Calculated properties

gas-phase reaction LaCp2(NCO) → LaCp2 + NCO by r2SCAN-D4//PBE0-D3(BJ) (remark: not checked against measurements) -> bond-breaking enthalpy at 298 K 493.9 kJ mol⁻¹
the gas-phase reaction Ti(NMe2)3(OEt) → Ti(NMe2)3 + OEt by ωB97M(2)//PBE0-D3(BJ) (remark: not checked against measurements) -> bond-breaking enthalpy at 298 K 448.8 kJ mol⁻¹
gas-phase reaction Mg(SMe)2 → Mg(SMe) + SMe by CCSD(T)//PBE0-D3(BJ) (remark: not checked against measurements) -> bond-breaking enthalpy at 298 K 308.7 kJ mol⁻¹
gas-phase reaction B(NEtMe)3 → B(NEtMe)2 + NEtMe by ωB97M-V//PBE0-D3(BJ) (remark: not checked against measurements) -> bond-breaking enthalpy at 298 K 460.7 kJ mol⁻¹, G(products) − G(reactants) at 298 K and 1 bar 394 kJ mol⁻¹, G(products) − G(reactants) at 500 K and 1 bar 348 kJ mol⁻¹, G(products) − G(reactants) at 700 K and 1 bar 303 kJ mol⁻¹
the gas-phase reaction Al(NEtMe)3 → Al(NEtMe)2 + NEtMe by PBE0-D3(BJ) (remark: not checked against measurements) -> bond-breaking enthalpy at 298 K 360.2 kJ mol⁻¹, ΔS_rxn at 298 K and 1 bar 200 J/(mol K)
gas-phase reaction SbMe2Et → SbMe2 + Et by r2SCAN-D4//PBE0-D3(BJ) -> bond-breaking enthalpy at 298 K 209.9 kJ mol⁻¹
gas-phase reaction Ge(allyl)Cl3 → GeCl3 + allyl by ωB97M-V//PBE0-D3(BJ) (remark: not checked against measurements) -> bond-breaking enthalpy at 298 K 258.5 kJ mol⁻¹, G(products) − G(reactants) at 298 K and 1 bar 208 kJ mol⁻¹, G(products) − G(reactants) at 500 K and 1 bar 172 kJ mol⁻¹, G(products) − G(reactants) at 700 K and 1 bar 136 kJ mol⁻¹
gas-phase reaction Ni(CO)3(N2) → Ni(CO)2(N2) + CO by CCSD(T)//PBE0-D3(BJ) -> bond-breaking enthalpy at 298 K 119.2 kJ mol⁻¹